Computed values

| Formula | System | Functional | Remark | Result |
|---|---|---|---|---|
| CCH2CH2CH(O)CHC* + O* → CCH2CHCH(O)CHC* + OH* on Ru(0001) | - | rev-vdW-DF2 | not checked against measurements | reaction energy (each species adsorbed separately) 1.12 eV |
| *NH2 → *NH + *H over Pt(111) | - | r2SCAN+rVV10//rev-vdW-DF2 | not checked against measurements | reaction energy (each species adsorbed separately) -0.23 eV |
| amorphous Al2O3 with 7.2 OH per 100 Å² of surface | reaction [C6H6N]* + MoO2Cl2 → Cl* + [C6H6N]MoO2Cl at a full inhibitor layer of aniline (bound by aniline + OH* → C6H6N* + H2O; 4.5 per nm²), A = 1.11 nm² per cell | optB88-vdW//r2SCAN+rVV10 | not checked against measurements; one patch of a glass that a learned potential made; the slab has a lower form | reaction energy (from the separated reactants to the separated products) 0.35 eV |
| dissociation of adsorbed CNH2 into adsorbed CNH and H on Si/Ti-terminated C54 TiSi2(131) (a < b < c setting) | - | optB88-vdW//rev-vdW-DF2 | not checked against measurements | reaction energy (each species adsorbed separately) 0.13 eV |
| MoSi2(10-11) surface reaction MoO2I* → MoOI* + O* (hexagonal crystal structure, Si-terminated slab) | - | optB88-vdW//rev-vdW-DF2 | this method puts whole depositions too far uphill | reaction energy (each species adsorbed separately) -0.11 eV |
| the reaction Rh(EtCp)* + H* → Rh* + EtCpH* on Rh(111) | EtCpH: 1-ethylcyclopentadiene | r2SCAN+rVV10//rev-vdW-DF2 | this method puts whole depositions too far uphill; the slab's lower magnetic state isn't used | reaction energy (each species adsorbed separately) 0.81 eV |
| MoHCl3* + H* → MoCl3* + H2* on Mo(110) | - | rev-vdW-DF2 | this method puts whole depositions too far uphill | reaction energy (each species adsorbed separately) 1.50 eV |
| the reaction COH* → CO* + H* on Ni/Si-terminated NiSi(010) (axes b < a < c) | - | r2SCAN+rVV10//rev-vdW-DF2 | not checked against measurements | reaction energy (each species adsorbed separately) -0.77 eV |
| bare W(110) surface | reaction WCl5 → WCl4* + Cl*, A = 1.13 nm² per cell | r2SCAN+rVV10 | not checked against measurements | reaction energy (from the separated reactants to the adsorbed products) -6.26 eV |
| bare TiN(100) slab | reaction MoCl5 → MoCl5* (between the inhibitors) at a full inhibitor layer of methanethiol (bound by MeSH → CH3S* + ½ H2; 6.2 per nm²), A = 1.78 nm² per cell | rev-vdW-DF2//r2SCAN+rVV10 | not checked against measurements | reaction energy (from the separated reactants to the adsorbed products) -1.83 eV |
| BPSG (Si28B6P4O75 model, Si:B:P = 14:3:2) | reaction P-O + H2O → P-OH + H-O of one molecule with one P-O bond, averaged over 3 representative bonds | rev-vdW-DF2 on r2SCAN+rVV10 geometries | the same calculation in r2SCAN+rVV10 missed its lab check on reaction energies; the glass is a bond-switching model | reaction energy (from the free gas and the empty glass, negative if favourable) -0.34 eV |
| amorphous-phase Zn2SiO4 | reaction Si-O + HF → Si-F + H-O of one molecule with one Si-O bond, for a representative 1.65 Å bond between the Si under attack (bound to 4 O) and the leaving-group O (bound to 1 Si and 2 Zn, at 117° and 134° to the bond) | r2SCAN+rVV10 | this method missed its lab check on reaction energies; a learned potential made the glass; other bonds change too; the search is unsure in glasses with a metal | reaction energy (from the free gas and the empty glass, negative if favourable) -0.15 eV |
| amorphous SiO2 with 4.1 OH per 100 Å² of surface | reaction O-H* + Ru(chd)(CO)3 → O-Ru(CO)3(chd·H)* (Ru(chd)(CO)3 = tricarbonyl(1,3-cyclohexadiene)ruthenium) at a full inhibitor layer of bis(dimethylamino)dimethylsilane (bound by SiMe2(NMe2)2 + H* → SiC4H12N* + C2H7N; 2.1 per nm²), less one molecule per cell,, A = 1.45 nm² per cell | r2SCAN+rVV10 | not checked against measurements; one patch of a glass that a learned potential made; the reference layer relaxed to a lower form; the slab has a lower form | reaction energy (from the separated reactants to the adsorbed products) -0.16 eV |
| hydrogenated amorphous silicon carbonitride (a-SiCN:H, 21 at.% H, Si46N32C26H28 cell) | reaction Si-H + H2O → Si-OH + H2 of one molecule with one Si-H bond, for a representative 1.48 Å bond between the Si under attack (bound to 1 H, 1 N, 2 C) and the leaving-group H (bound to 1 Si) | rev-vdW-DF2 on r2SCAN+rVV10 geometries | the same calculation in r2SCAN+rVV10 missed its lab check on reaction energies; the glass is a bond-switching model; this glass's gap and easiest reactions may be those of defects | reaction energy (from the free gas and the empty glass, with the by-product removed to the gas, negative if favourable) -0.77 eV |
| SiF3CH3_ads → SiF2CH3_ads + F_ads on silicon-terminated TaSi2(10-12) | - | r2SCAN+rVV10//rev-vdW-DF2 | not checked against measurements | reaction energy (each species adsorbed separately) 0.04 eV |
| clean Si(001)-(2×1) with rebonded SB steps | reaction BH3(g) → BH2* + H* (dissociative adsorption) at two neighbouring rebonded atoms at a step's foot (bare Si and bare Si), A = 4.73 nm² per surface cell | RPBE//r2SCAN+rVV10 | not checked against measurements; a structure isn't fully relaxed; its electronic state is in doubt; the steps were kept buckled, though a level form with spins is lower in some methods | reaction energy (from the separated reactants to the product) -1.66 eV |
| the reaction Al(CH3CH(CH2)CH3)Cl2* → AlCl2* + CH3CH(CH2)CH3* on Al/Co-terminated CoAl(110) | - | RPBE//rev-vdW-DF2 | this method puts whole depositions too far uphill | reaction energy (each species adsorbed separately) -0.29 eV |
| RhCl(CO)2* + AlI3* -> AlClI3* + Rh(CO)2* on Al/Rh-terminated RhAl (110) | - | r2SCAN+rVV10//rev-vdW-DF2 | this method puts whole depositions too far uphill | reaction energy (each species adsorbed separately) -0.37 eV |
| NH3_ads → NH2_ads + H_ads on silicon-terminated CoSi2(111) | - | rev-vdW-DF2 | not checked against measurements | reaction energy (each species adsorbed separately) -0.34 eV |
| bare Cu(111) surface | reaction HfCp(NMe2)3 → C11H22HfN3* + H* (by C-H scission; HfCp(NMe2)3 = (cyclopentadienyl)tris(dimethylamido)hafnium) at a full inhibitor layer of acetic acid (bound by AcOH → C2H3O2* + ½ H2; 6.7 per nm²), A = 1.48 nm² per cell | optB88-vdW//r2SCAN+rVV10 | not checked against measurements; a product has no bond to the surface, and might desorb; the inhibitors move aside, over an unknown barrier | reaction energy (from the separated reactants to the adsorbed products) 0.66 eV |
| Cl- and NH-capped β-Si3N4(0001) (6.0 and 6.0 sites/nm², respectively) | reaction Cl* + aniline → NHPh* + HCl, A = 1.50 nm² per cell | HSE06-D3(BJ)//r2SCAN+rVV10 | not checked against measurements | reaction energy (from the separated reactants to the adsorbed products) -0.02 eV; reaction energy (from the separated reactants to the separated products) 0.30 eV; reaction energy (from the separated reactants to the separated products, with the surface annealed) 0.21 eV; desorption energy of the gaseous product 0.32 eV |
| loss of one H atom from adsorbed Co(CH2CHCH2)(CO)3 to the Co/Si-terminated CoSi(100) surface, leaving Co(CH2CHCH)(CO)3* and H* | - | RPBE//rev-vdW-DF2 | this method puts whole depositions too far uphill | reaction energy (each species adsorbed separately) -0.19 eV |
| reaction Ir(EtCp)(cod)* → Ir(EtCp)* + cod* on Al/Ir-terminated IrAl(110) | cod: 1,5-cyclooctadiene | rev-vdW-DF2 | this method puts whole depositions too far uphill | reaction energy (each species adsorbed separately) -1.77 eV |
| the reaction Mo(NH2)Cl5* → Mo(NH2)Cl4* + Cl* on Mo/N-terminated β-Mo2N(001) | - | optB88-vdW//rev-vdW-DF2 | this method puts whole depositions too far uphill | reaction energy (each species adsorbed separately) -2.94 eV |